Simulation summary

Q: What does rev-vdW-DF2 give for the band of the rock of NH2 bonded to Hf and N (mixed with the twist of NH2 bonded to Hf and N; one mode per cell) at the reacting site after the step O-HfCl3* + N2H4 → O-HfCl2(NHNH2)* + HCl (earlier: HfCl4 binds at O-H and loses Cl as HCl) on (101) surface of α-cristobalite SiO₂ with 4.9 Q³ silanols/nm² (1.6 nm² cell) (remark: such values missed their lab check in r2SCAN+rVV10; the product may have lower forms)?
A: The harmonic normal-mode frequency is 576 cm⁻¹.